{"formula": "cubic Sc4TcGa", "sg": "F-43m", "xc": "r2SCAN", "weighted surface energy of the Wulff shape [J/m2]": 1.43, "particle flatness (Wulff model)": 1, "elongation of the equilibrium crystal habit": 1, "ECS sphericity": 0.98, "ΔE_f (5 nm particle) [eV/atom]": -0.107}
{"formula": "rhombohedral CaNi3", "sg": "R-3m", "xc": "r2SCAN", "weighted surface energy of the Wulff shape [J/m2]": 1.44, "Wulff area fraction of the main facet family [%]": 25, "particle flatness (Wulff model)": 1.11, "elongation of the equilibrium crystal habit": 1, "ECS sphericity": 0.95, "ΔE_f (5 nm particle) [eV/atom]": 0.046}
{"formula": "Ni6Zn2B", "sg": "Fm-3m", "xc": "PBEsol", "weighted surface energy of the Wulff shape [J/m2]": 2.275, "Wulff area fraction of the main facet family [%]": 41, "particle flatness (Wulff model)": 1, "elongation of the equilibrium crystal habit": 1, "ECS sphericity": 0.96, "ΔE_f (5 nm particle) [eV/atom]": -0.046}
{"formula": "monoclinic Ce4Te3S4", "sg": "C2/m", "xc": "r2SCAN+rVV10", "weighted surface energy of the Wulff shape [J/m2]": 0.546, "ΔE_f (5 nm particle) [eV/atom]": -1.843}
{"formula": "orthorhombic LiSn3Te4", "sg": "Cmmm", "xc": "r2SCAN+rVV10", "weighted surface energy of the Wulff shape [J/m2]": 0.38, "particle flatness (Wulff model)": 1.02, "elongation of the equilibrium crystal habit": 1.08, "ECS sphericity": 0.93, "ΔE_f (5 nm particle) [eV/atom]": -0.338}
{"formula": "tetragonal ordered Sn0.5Ge0.5O2", "sg": "P-421m", "xc": "r2SCAN", "weighted surface energy of the Wulff shape [J/m2]": 1.19, "Wulff area fraction of the main facet family [%]": 58, "particle flatness (Wulff model)": 1, "elongation of the equilibrium crystal habit": 1.209, "ECS sphericity": 0.92, "ΔE_f (5 nm particle) [eV/atom]": -1.699}
{"formula": "cubic Sc3InO", "sg": "Pm-3m", "xc": "r2SCAN+rVV10", "weighted surface energy of the Wulff shape [J/m2]": 1.472, "Wulff area fraction of the main facet family [%]": 39, "particle flatness (Wulff model)": 1, "elongation of the equilibrium crystal habit": 1, "ECS sphericity": 0.95, "ΔE_f (5 nm particle) [eV/atom]": -1.449}
{"formula": "CaLaAuSi3", "sg": "P6/mmm", "xc": "r2SCAN", "weighted surface energy of the Wulff shape [J/m2]": 1.00, "particle flatness (Wulff model)": 1.07, "elongation of the equilibrium crystal habit": 1, "ECS sphericity": 0.92, "ΔE_f (5 nm particle) [eV/atom]": -0.601}